the coincidence interface of Cu(111) with Al-terminated wurtzite AlN(0001), matched at 13:9 surface cells, rotated by 13.9°, AlN strained by -2.2% and -2.2%
functional: r2SCAN+rVV10
remark: not checked against measurements; an idealized interface
work of cleaving inside the Cu, leaving its interfacial layer attached: 3.34 J/m²

coincidence interface of Cu(111) with W(110), commensurate 10:8 supercell, rotated 5.3°, with W strained -0.3%/-2.3%
functional: r²SCAN
remark: not checked against measurements; an idealized interface
work of cleaving inside the Cu, leaving its interfacial layer attached: 3.18 J/m²

coincidence interface of Cu(111) with Ta-terminated WC-type TaN(0001), commensurate 4:3 interface supercell, rotated 30°, TaN strained -0.6%/-0.6%
functional: r2SCAN+rVV10
remark: not checked against measurements; an idealized interface
work of cleaving inside the Cu, leaving its interfacial layer attached: 3.70 J/m²

coincidence interface of Cu(111) with O-terminated α-quartz SiO2(0001), commensurate 4:1 interface supercell, rotated 0°, SiO2 strained 2.8%/2.8%
functional: RPBE
remark: not checked against measurements; an idealized interface; the bare oxygen-rich face may have a lower form; the clean interface may be only metastable
work of cleaving inside the Cu, leaving its interfacial layer attached: 2.24 J/m²

coincidence interface of Cu(111) with two sheets of 2H-MoS2, commensurate 19:12 interface supercell, rotated 6.6°, MoS2 strained -0.2%/-0.2%
functional: rev-vdW-DF2
remark: not checked against measurements; an idealized interface
work of cleaving inside the Cu, leaving its interfacial layer attached: 2.90 J/m²

coincidence interface of Cu(111) with β-Si3N4(0001), commensurate 9:1 interface supercell, rotated 0°, Si3N4 strained -0.3%/-0.3%
functional: r2SCAN+rVV10
remark: not checked against measurements; an idealized interface
work of cleaving inside the Cu, leaving its interfacial layer attached: 3.20 J/m²